First-principles data

Pt2Si [I4/mmm], +2.4% equibiaxial strain in (100) | WC | density of states N(E) averaged over approximately E_F ± 0.2 eV 0.250 states/eV per atom | average electron speed at the Fermi level 10.78 10⁵ m/s
CaYIr4 [F-43m], +3% biaxial strain in the (001) plane | OFR2 | density of states N(E) averaged over approximately E_F ± 0.2 eV 0.895 states/eV per atom | energy difference ΔE with respect to the unstrained lattice 23.74 meV per atom | ⟨σ_∥⟩ (tension positive) 7.135 GPa
Au2Ca [Imma], at the lattice parameters of CaZn2 | HISS | density of states N(E) averaged over approximately E_F ± 0.2 eV 0.306 states/eV per atom
AlCdF6 [R-3] | r2SCAN meta-GGA | density of states N(E) averaged over approximately E_F ± 0.2 eV 1.213 states/eV per atom
PrPdSn [P-62m] | DFT (PBEsol) | density of states N(E) averaged over approximately E_F ± 0.2 eV 2.602 states/eV per atom | spin polarisation near the Fermi level 90.35 % | largest local magnetic moment (spin contribution) 2.065 μB
L12 Ni3Mn [Pm-3m], uniaxial strain ∥ [110]: +2%, transverse dimensions constant | r2SCAN meta-GGA | density of states N(E) averaged over approximately E_F ± 0.2 eV 0.491 states/eV per atom | average electron speed at the Fermi level 4.604 10⁵ m/s | spin polarisation near the Fermi level -29.27 % | largest local magnetic moment (spin contribution) 3.651 μB | energy difference ΔE with respect to the unstrained lattice 4.775 meV per atom | longitudinal stress in uniaxial tension (+) or compression (−) 6.518 GPa; vs expt.: unstrained Ni3Mn (Cu3Au type, ordered, Pm-3m): ordered moment = 3.18 μB (for Mn, 298 K, neutron diffraction)
SnPtRuSc [I-4m2] | OFR2 | density of states N(E) averaged over approximately E_F ± 0.2 eV 0.265 states/eV per atom | average electron speed at the Fermi level 7.430 10⁵ m/s
Zr2S2SeTe [P3m1], +1% equibiaxial strain in (0001) | HSE06+D3(BJ) | density of states N(E) averaged over approximately E_F ± 0.2 eV 0.168 states/eV per atom | energy difference ΔE with respect to the unstrained lattice 2.142 meV per atom | ⟨σ_∥⟩ (tension positive) 1.432 GPa